Computed values

fluorinated monoclinic HfO$_2$($\bar{1}$11) surface with 18.3 F atoms per nm², one impact of a neutral 25 eV F atom, incident along the normal, aimed at a point 0.1 Å from the highest Hf atom, on a line that passes 0.54 Å from F 1.8 Å above the top and 0.10 Å from Hf at the top, slab at 0 K, depths below the host's highest atom, negative above it; r2SCAN molecular dynamics (remark: one trajectory, not a mean); kinetic energy of the projectile (at 0.6 fs): 25.02 eV; kinetic energy of the projectile (at 4.5 fs): 25.06 eV; kinetic energy of the projectile (at 8.5 fs): 23.96 eV; kinetic energy of the projectile (at 12.9 fs): 14.11 eV; kinetic energy of the projectile (at 14.4 fs): 10.38 eV; kinetic energy of the projectile (at 19.7 fs): 9.62 eV
amorphous-phase Al$_3$V, melt-quenched, begun with parallel moments, atoms at rest, two spin channels in parallel; r2SCAN + Kubo-Greenwood on PBEsol geometries (remark: the same calculation in PBEsol missed its lab check on glasses; spin mixing could raise it; some moments ended antiparallel, which may not be the lowest order; this functional tends to overestimate metals' moments; a learned potential made the glass); residual resistivity: 182 μΩ cm
wurtzite GaN with Ca on 16.7% of the cation sites and Sn on 16.7% of the cation sites, stress-free, one quasi-random Ga32Ca8Sn8N48 cell; HSE06 on r2SCAN+rVV10 geometries (remark: this method missed its lab check); computed band gap (counting any defect levels): 1.57 eV
thermal ALD of Rh on the Rh(100) surface from alternating pulses of [RhCl(PF3)2]2 and O3, doses: 10 Pa for 2 s then 100 Pa for 10 s, with 5 s purges; a mean-field microkinetic model on rev-vdW-DF2 (worse than guessing on published processes) (remark: this model missed its lab check; saturation is unsure, as dense layers rebuild the surface; by-products leave only because the model's crowding weakens their binding; unlimited, CVD-like growth from an endless supply of gas, with solid RhO2 favoured); net Rh growth per cycle (400 °C): 2.5 atoms/nm²
the aqueous equilibrium [Cu(C2H3N3)2(H2O)3]²⁺ ⇌ [Cu(C2H2N3)(C2H3N3)(H2O)3]⁺ + H⁺, ligand, in any protonation state: 1,2,4-triazole; ωB97M-V/SMD//B3LYP-D4 with no outer waters and a literature proton hydration energy (remark: this method missed its lab check; the method's mean absolute error on like measurements is 4.1 log units); pKa at 25 °C: 2.4; standard Gibbs energy of reaction at 25 °C: 13.8 kJ/mol
clean (0001) surface of rhenium, N atom (in C2H6N; bonded to 2 C, and to 2 Re of the surface) of the adsorbed product of the step SiMe3(NMe2) → SiMe3* + NMe2*, coverage 0.95 per nm²; r2SCAN ΔSCF on r2SCAN+rVV10 geometries (remark: not checked against measurements; the product may have lower forms); core-level N 1s binding-energy shift (relative to N bonded to 2 C and Si in gaseous SiMe3(NMe2), after adding the adsorbate-free surface's work function): -0.23 eV; initial-state part of the N 1s shift (relative to N bonded to 2 C and Si in gaseous SiMe3(NMe2), after adding the adsorbate-free surface's work function): 2.81 eV; final-state (screening) part of the N 1s shift (relative to N bonded to 2 C and Si in gaseous SiMe3(NMe2), after adding the adsorbate-free surface's work function): -3.04 eV
Zr (P63/mmc), interstitial B, most stable site, B next to 6 Zr; DFT (r2SCAN); shortest B-Zr distance: 2.33 Å; distance of B from the nearest ideal Zr site: 2.27 Å
amorphous In-Zn oxide (In:Zn = 1:3), Zn atom (bonded to 5 O; 3.62 Å from the defect) at an O vacancy (charge +2; the missing O was bonded to 1 In and 3 Zn; nearest metals Zn at 2.3 Å, In at 2.3 Å, Zn at 2.6 Å, Zn at 2.7 Å and Zn at 2.7 Å); HSE06 on r2SCAN geometries (remark: such values missed their lab check; a learned potential made the glass; the sign means little, as η is near 1); quadrupole coupling C_Q of ⁶⁷Zn: 20.3 MHz
Si2 Ti1 (Fddd), free-standing wire, 2.03 nm across and running along [100],, with a the shortest axis and c the longest, 111 atoms per repeat, as Ti37Si74, 300 K, current along the wire; DFT (r2SCAN) (remark: not checked against measurements); ballistic conductance: 20.2 G₀; ballistic conductance per cross-sectional area: 0.481 ×10¹⁵ S/m²; ratio to the bulk's ballistic conductance per area: 0.719; ratio to the bulk's conductivity (at the same constant relaxation time): 0.405
cubic Sc$_2$O$_3$, aluminum on the scandium site paired with zirconium on the scandium site, charge +1, on the Sc site with 6 O at 2.12 Å and the Sc site with 6 O at 2.08 to 2.16 Å; DFT (r2SCAN) (remark: such values missed their lab check, which had only other elements); initial-state Sc 2p binding-energy shift from the perfect crystal (one atom 3.7 Å from the defect's centre): 0.20 eV; initial-state Sc 2p binding-energy shift from the perfect crystal (one atom 3.8 Å from the defect's centre): 0.34 eV; initial-state Sc 2p binding-energy shift from the perfect crystal (one atom 4.3 Å from the defect's centre): 0.19 eV; initial-state Sc 2p binding-energy shift from the perfect crystal (one atom 4.5 Å from the defect's centre): 0.17 eV; initial-state Sc 2p binding-energy shift from the perfect crystal (one atom 5.2 Å from the defect's centre): 0.31 eV
Ga1 N1, arsenic on the nitrogen site paired with iron on the gallium site, charge -1, spin 2, about C1 symmetry, nucleus: Ga with 4 N at 1.90 to 1.96 Å, 3.23 Å from the atom with the most spin; DD-PBE0 on HSE06 geometries; quadrupole coupling eQVzz/h of ⁶⁹Ga: -12.9 MHz; net spin on the atom (in its Voronoi cell): 0.008 electrons
perovskite SrZrO3 with 1 Al for Zr and 1 Nb for Zr in 8 formula units, lowest arrangement found, stress-free, space group P-1; DD-PBE0 on r2SCAN+rVV10 geometries (remark: not checked against measurements); computed band gap: 4.76 eV
amorphous In-Ga-Zn-O (In:Ga:Zn = 2:1:3), Zn atom (bonded to 4 O; to 5 O without the defect; 2.37 Å from the defect) at an O vacancy (charge 0; the missing O was bonded to 2 In and 1 Zn; nearest metals In at 1.7 Å, In at 2.2 Å, Zn at 2.4 Å, In at 3.0 Å and In at 3.1 Å); DFT (r2SCAN) (remark: not checked against measurements; a learned potential made the glass; with the core hole its sign may differ); initial-state Zn 1s binding-energy shift (relative to its element's mean in the defect-free film): 0.25 eV; initial-state Zn 1s binding-energy shift (relative to the same atom without the defect): 0.69 eV
Ga$_2$O$_3$ in the amorphous state, O atom (bonded to 3 Ga; 2.66 Å from the defect) at interstitial H (charge -1; as a hydroxyl; nearest metals Ga at 2.4 Å, Ga at 2.5 Å, Ga at 2.6 Å, Ga at 2.6 Å and Ga at 2.9 Å); DFT (r2SCAN) (remark: such values missed their lab check; a learned potential made the glass; metals trap two of the electrons; includes a lasting rearrangement of the glass); quadrupole coupling C_Q of ¹⁷O: 6.09 MHz; field-gradient asymmetry η: 0.21
Mo1 N1 (Pnma), C bound to the N vacancy, C next to 6 Mo; r2SCAN+rVV10 on rescaled r2SCAN geometries (remark: not checked against measurements); binding energy of interstitial C to the vacancy (positive if they attract, without zero-point energy): 4.59 eV; binding energy of interstitial C to the vacancy (positive if they attract, with zero-point energy from r2SCAN): 4.59 eV
alpha-quartz GeO$_2$ (P3$_1$21), aluminum on the germanium site, charge 0, spin 1/2, about C1 symmetry, nucleus: Ge with 4 O at 1.72 to 1.82 Å, 1.82 Å from the atom with the most spin; hybrid DFT (HSE06) (remark: HSE06, which gave the structure, may spread the hole too far; the isotropic part lacks core polarization); isotropic ⁷³Ge hyperfine coupling a: 14.5 MHz; axial ⁷³Ge hyperfine coupling b (A∥ = a + 2b): 0.37 MHz
Al3 Ru2 (I4/mmm), indium on the ruthenium site, rich limits set by the pure elements or spontaneous vacancies, ignoring other compounds; optB86b-vdW on r2SCAN geometries (remark: not checked against measurements); solution energy (Ru-rich, In from bulk In): 2.49 eV; solution energy (Al-rich, In from bulk In): 0.82 eV
tetragonal (P42/nmc) HfO2 with Al on 6.25% of the cation sites and Nb on 6.25% of the cation sites, clamped to the polar phase's (001) plane at +2% biaxial strain, in its own lowest orientation, one quasi-random Hf28Al2Nb2O64 cell; HSE06 on r2SCAN+rVV10 geometries (remark: not checked against measurements; the tetragonal cell is distorted, and is tetragonal only on average); computed band gap (counting any defect levels): 4.91 eV
cubic In$_2$O$_3$, magnesium on the indium site paired with interstitial fluorine, charge -1, spin 1/2, on the In site with 6 O at a mean 2.18 Å, about C1 symmetry, nucleus: In with 5 O at 2.12 to 2.20 Å and 1 F at 2.13 Å, 3.11 Å from the atom with the most spin; DD-PBE0 on HSE06 geometries (remark: a lower, rearranged state exists); quadrupole coupling eQVzz/h of ¹¹⁵In: 230 MHz; net spin on the atom (in its Voronoi cell): -0.002 electrons
Ga1 P1, vacancy on the phosphorus sublattice paired with interstitial hydrogen, charge -1, spin 1/2, about Cs symmetry, nucleus: Ga with 4 P at 2.35 to 2.37 Å, 3.97 Å from the atom with the most spin; PBEsol on HSE06 geometries (remark: the isotropic part lacks core polarization); isotropic ⁶⁹Ga hyperfine coupling a: 143 MHz; axial ⁶⁹Ga hyperfine coupling b (A∥ = a + 2b): 6.52 MHz
dissociation of adsorbed CH$_3$CH$_2$I into adsorbed CH$_2$CH$_2$I and H on CO-precovered Ru(0001) (9.8 CO per nm²), 1.02 nm² cell; rev-vdW-DF2 (remark: not checked against measurements; an adsorbed state may be short-lived); reaction energy (each species adsorbed separately): 0.72 eV
3C-SiC (F-43m), Au on Si's site, neutral, 3 unpaired electrons; HSE06 (partly with r2SCAN force constants) + T-matrix (remark: not checked against measurements; leaves out scattering by the defect's spin or reorientation; from a small supercell, whose images affect the defect strongly); lowest resonant phonon-scattering frequency (sharp or broad, from the scattering phase shifts): 3.0 THz
rearranged NH$_2$/NH-functionalized a-Si$_3$N$_4$ surface, one impact of a neutral 50 eV Ar atom, incident at 55° from the normal, on a line that passes 1.34 Å from H 2.4 Å below the top and 1.36 Å from N 3.0 Å below the top, slab at 0 K, depths below the host's highest atom, negative above it; r2SCAN molecular dynamics (remark: one trajectory, not a mean; a learned potential made the glass); distance from the projectile to its nearest atom (at 151 fs): 3.48 Å
wet-etch step in which aqueous F⁻ breaks the In-O bond of the In$_2$O$_3$ cluster model InCl$_2$(H$_2$O)-OIn(OH)$_2$(H$_2$O), 3 further explicit waters, etchant at 1 mol/L, a path on which the metal first binds the new group; ωB97M-V/SMD//B3LYP-D4 (remark: this method missed its lab check; includes the metal's uptake of water; the metal may hold too few waters; forms with a further bridge, which can be much lower, were left out); Gibbs energy of the reactant complex relative to the separated reactants (25 °C): -47.4 kJ/mol; Gibbs energy of the first transition state relative to the separated reactants (In-F forms, 25 °C): -10.2 kJ/mol; Gibbs energy of the intermediate relative to the separated reactants (with the bond whole and a new group other than water on the metal, 25 °C): -56.5 kJ/mol; Gibbs energy of the second transition state relative to the separated reactants (In-O breaks, 25 °C): -14.9 kJ/mol; Gibbs energy of the product complex relative to the separated reactants (25 °C): -25.8 kJ/mol